{"formula": "Y6As2PTe3", "sg": "P-1", "case": "substitutional Se impurity at the Te site (Se_Te) (site 2 of 2), site fraction 1/9", "xc": "GGA-PBEsol", "ΔE_sub [eV]": -0.74}
{"formula": "Al7Fe5La", "sg": "C2", "case": "substitutional Ru impurity at the Fe site (Ru_Fe) (next to 7 Al and 3 Fe), site fraction 1/10", "xc": "r²SCAN", "average DOS within approximately ±0.4 eV of the Fermi level [states/eV per atom]": 0.496, "spin polarization near the Fermi level [%]": -28.12, "total spin magnetic moment of the cell [μ_B]": 21.02, "maximum site-projected spin moment [μ_B]": 2.821}
{"formula": "ordered Sn0.125Ge0.75Si0.125", "sg": "I-4", "case": "substitutional Pb impurity at the Ge site (Pb_Ge) (site 2 of 3), site fraction 1/24", "xc": "r²SCAN", "ΔE_sub [eV]": 0.86}
{"formula": "Na3LiI4", "sg": "Cmmm", "case": "neutral Li vacancy, 32-atom cell, from the pure elements", "xc": "TPSS", "remark": "doubtful: it includes the strain energy of another functional's geometry", "ΔEf [eV]": 3.48}
{"formula": "ordered Rb0.8K0.2I", "sg": "Immm", "case": "neutral vacancy on the Rb sublattice (V_Rb) (site 2 of 2), 30-atom supercell", "xc": "r²SCAN+rVV10", "total spin magnetic moment of the cell [μ_B]": 0.911, "maximum site-projected spin moment [μ_B]": 0.124}
{"formula": "PtZr2Si2 (100) surface", "sg": "Immm", "case": "3.8 Å thick film", "xc": "HSE", "calculated electronic band gap [eV]": 0.00}
{"formula": "Al6Au3Sr2 (10-10) surface", "sg": "P-62m", "case": "6.9 Å thick film", "xc": "SG4", "work function φ [eV]": 3.31}
{"formula": "HRhS2", "sg": "Pmn2_1", "xc": "evGW0@r²SCAN", "calculated lowest direct band-gap energy E_dir [eV]": 1.372}
{"formula": "AlCrIn2O6", "sg": "R3", "xc": "HSE", "maximum site-projected spin moment [μ_B]": 2.597}
{"formula": "Al5GaCo6 (010) surface", "sg": "Cmmm", "case": "18.0 Å thick film", "xc": "LDA", "remark": "doubtful: it includes the strain energy of another functional's geometry", "surface energy [J/m^2]": 2.48}
{"formula": "InScSr", "sg": "P4/nmm", "xc": "r²SCAN", "formation energy [eV atom⁻¹]": -0.45}
{"formula": "Ni2RhSc4 (0001) surface", "sg": "R-3m", "case": "14.4 Å thick film", "xc": "SevenNet-l3i5 (machine-learned potential)", "surface energy [J/m^2]": 0.54}
{"formula": "Al2Ir (10-10) surface", "sg": "P-62m", "case": "6.1 Å thick film", "xc": "HISS", "calculated electronic band gap [eV]": 0.00}
{"formula": "CrAsTe", "sg": "P213", "case": "(001) surface, 9.4 Å film", "xc": "HSE", "EA [eV]": 4.62}
{"formula": "Ti3Ge2", "sg": "P4/mbm", "case": "(100) surface, 13.5 Å film", "xc": "WC", "work function φ [eV]": 3.56}
{"formula": "Ba6Au2Al", "sg": "Fmmm", "case": "(100) surface, 8.5 Å film", "xc": "r²SCAN", "surface energy [J/m^2]": 0.41}
{"formula": "lisiguangite (BiPtCuS3)", "xc": "HSE", "calculated largest energy gap near the Fermi level [eV]": 1.317, "calculated highest occupied to lowest unoccupied eigenvalue gap [eV]": 1.317}
{"formula": "SnInLaCa", "sg": "F-43m", "xc": "vdW-DF3-opt1", "average DOS within approximately ±0.4 eV of the Fermi level [states/eV per atom]": 0.702}
{"formula": "CuMoZr2", "sg": "Fm-3m", "case": "neutral vacancy on the Mo sublattice (V_Mo), 32-atom supercell", "xc": "r²SCAN", "average DOS within approximately ±0.4 eV of the Fermi level [states/eV per atom]": 0.745}
{"formula": "Zr3Mn3Ge2Si", "sg": "P-62m", "case": "(10-10) surface, 17.0 Å film", "xc": "HSE", "calculated electronic band gap [eV]": 0.00}
{"formula": "CaMgCu", "sg": "P4/nmm", "case": "(100) surface, 4.2 Å film", "xc": "SG4", "remark": "doubtful: it includes the strain energy of another functional's geometry", "surface energy [J/m^2]": 0.79}
{"formula": "Pd2RuMg3Ge3", "sg": "P-62m", "xc": "GGA-PBEsol", "formation energy [eV atom⁻¹]": -0.49}
{"formula": "β-Ge3N4", "sg": "P6_3/m", "case": "substitutional Fe impurity at the Ge site (Fe_Ge), site fraction 1/18", "xc": "CAM-B3LYP", "calculated highest occupied to lowest unoccupied eigenvalue gap [eV]": 3.983, "total spin magnetic moment of the cell [μ_B]": 4, "maximum site-projected spin moment [μ_B]": 3.201}
{"formula": "Ga2SrSi2 (11-20) surface", "sg": "P-3m1", "case": "6.3 Å thick film", "xc": "HSE", "remark": "doubtful", "work function φ [eV]": 3.68}